HSE06+D3(BJ) predicts that Ga$_{4}$S$_{3}$Se$_{2}$Te [Cm] (on the lattice of In4S3Se2Te) has a calculated band gap of 0.89 eV.

DFT-LDA predicts that TaNbN$_{2}$ [Imm2] (-1% biaxial strain in the (001) plane) has a calculated band gap of 0.32 eV.

TM predicts that In3Ga4Sb3As4 [R3m] has a calculated band gap of 0.00 eV.

PBEsol+DMFT predicts that MnRhPd$_{6}$ [P4/mmm] has a calculated band gap of 0.00 eV.